Within r2SCAN, BaRuO₄ (P2₁/c, no. 14) is found to have a bulk modulus K of 49 GPa.

BaTeS₃ (Pnma, no. 62) was studied in r2SCAN+rVV10, where its bulk modulus K equals 31 GPa.

Within r2SCAN, Mg₅P₈ (C2/m, no. 12) is found to have a bulk modulus K of 67 GPa.

Hg3BeSe4 (I-42m) was studied in r2SCAN+rVV10, where its bulk modulus K equals 59 GPa.

Within r2SCAN, V₃GaC₂ (P6₃/mmc, no. 194) is found to have a bulk modulus K of 216 GPa.

BaPd2In (Pnma) was studied in LDA, where its bulk modulus K equals 70 GPa.

FeAu₃ (P4/mmm, no. 123) was studied in r2SCAN, where its bulk modulus K equals 148 GPa.

CuNi3O4 (Cmmm) was studied in r2SCAN+U, where its bulk modulus K equals 195 GPa.

Within r2SCAN, CaIr₂Si₂ (I4/mmm, no. 139) (non-spin-polarized) is found to have a bulk modulus K of 152 GPa.

Within r2SCAN, HfTa₂C₃ (Immm, no. 71) is found to have a bulk modulus K of 309 GPa.

CaZrMn₄Si₄ (P4/mmm, no. 123) was studied in r2SCAN, where its bulk modulus K equals 128 GPa.

BeAl2SiN4 (Pc) was studied in r2SCAN, where its bulk modulus K equals 221 GPa.

Ru2BeGe (P4/mmm) was studied in r2SCAN+rVV10, where its bulk modulus K equals 243 GPa.

X2-scandium oxyorthosilicate was studied in r2SCAN, where its bulk modulus K equals 134 GPa.

Within PBEsol, Ta₂CrB₂ (P4/mbm, no. 127) is found to have a bulk modulus K of 298 GPa.

Ni4As3SeS4 (R3) was studied in r2SCAN, where its bulk modulus K equals 100 GPa.

Within r2SCAN, Ni₃Cu₁₃ (Im3̄m, no. 229) is found to have a bulk modulus K of 175 GPa.

Within r2SCAN, Mg2Ni2H5 (P4/mmm) is found to have a bulk modulus K of 107 GPa.

NaFe₆Ge₆ (Immm, no. 71) was studied in r2SCAN, where its bulk modulus K equals 122 GPa.

Within r2SCAN+rVV10, CaZn₂O₃ (Immm, no. 71) is found to have a bulk modulus K of 143 GPa.

Within r2SCAN+rVV10, Ba2HOI (P3m1) is found to have a bulk modulus K of 36 GPa.

Within r2SCAN+rVV10, PtSiSb (Pbca) is found to have a bulk modulus K of 140 GPa.

Within r2SCAN, TmCu₃Ni₄O₁₂ (Im3̄, no. 204) is found to have a bulk modulus K of 231 GPa.

Within r2SCAN+U, manganese titanate-II is found to have a bulk modulus K of 172 GPa. Experimentally, it has a bulk modulus of 158 GPa (LiNbO3 structure (MnTiO3-II), single crystal, isothermal, K' assumed 4, diamond anvil cell XRD).